compound & symmetry & method & result & measured \\
\hline
tetragonal Li$_2$CaI$_4$ & P4$_1$22, #91 & HSE & calculated minimum vertical gap between the valence and conduction bands 5.09 eV; calculated band-gap energy (incl. SOC) 4.73 eV & - \\
orthorhombic phosphoryl dibromide fluoride (001) surface & Pnma, #62 & r2SCAN+rVV10 & surface energy 0.11 J/m^2 & - \\
B1 baria & - & the RPA on formation and cohesion (on r2SCAN's orbitals) & formation energy in the random phase approximation -2.81 eV/atom; cohesive energy in the random-phase approximation 4.93 eV/atom & formation enthalpy = -2.868 eV/atom, cohesive energy = 5.15 eV per atom (from formation heats) \\
rhombohedral LuSc(BO$_3$)$_2$ & R$\bar{3}$, #148 & G0W0@r2SCAN & lowest direct QP gap from one-shot GW starting from r2SCAN 8.03 eV; G₀W₀/r²SCAN gap difference E$_g$(direct) − E$_g$(fundamental) 0.00 eV & - \\
cubic Y$_4$Si$_3$ (332) surface & I$\bar{4}$3d, #220 & r²SCAN & surface energy 1.41 J/m^2 & - \\
corundum-type dititanium trioxide & - & a learned potential, Reuss's bound at 300 K, on a structure that the potential relaxed and DFT didn't & Reuss bulk modulus at 300 K from a machine-learning interatomic potential 211.8 GPa & bulk modulus = 207.29 GPa (α-Al2O3 type, 300 K, adiabatic, Hill average of single-crystal constants, ultrasonic pulse) \\
Al17O21N3 & P1 & diffusion Monte Carlo on cohesion (with LDA's fixed nodes) & DMC cohesive energy 6.34 eV/atom & - \\
orthorhombic MnPt$_5$ & Cmmm, #65 & r²SCAN & maximum magnetic moment on an individual atom 4.09 Bohr magnetons; magnetization 0.67 T; abs((N_↑ − N_↓)/(N_↑ + N_↓)) at E$_F$ 23 %; energy by which FM order is favored over the best competing order 4.6 meV per magnetic atom & - \\
cubic Sr$_2$Ru$_2$O$_7$ & Fd$\bar{3}$m, #227 & PBEsol+DMFT at 600 K, paramagnetic & largest equal-time local moment along one axis in DMFT 2.53 Bohr magnetons; largest long-time local moment (z component, paramagnetic DMFT) 2.15 Bohr magnetons; DMFT band gap in the paramagnetic phase 0.0 eV & - \\
rhombohedral Al$_2$CS & R$\bar{3}$m, #166 & the RPA on formation and cohesion (on r2SCAN's orbitals) & formation energy in the random phase approximation -0.81 eV/atom; cohesive energy in the random-phase approximation 4.88 eV/atom & - \\
antiperovskite Ca3AuN & - & r²SCAN & formation energy from the elements -0.84 eV/atom & - \\
triclinic K$_4$Ni$_3$O$_6$ & P1, #1 & r2SCAN+U & elastic shear modulus 18 GPa; elastic modulus (E) 48 GPa & - \\
BaCdOSe & P63mc & HSE & calculated minimum vertical gap between the valence and conduction bands 2.60 eV; calculated band-gap energy (incl. SOC) 2.47 eV & - \\
orthorhombic LaAsS$_3$ & Pna2$_1$, #33 & HSE & calculated band gap 1.79 eV & - \\
CaGeTe2 & R-3m & r2SCAN+rVV10 & calculated band gap 1.75 eV & - \\
triclinic LiCr$_2$Mo$_3$O$_{12}$ & P$\bar{1}$, #2 & r2SCAN+U & volume 13.7 Å³/atom & - \\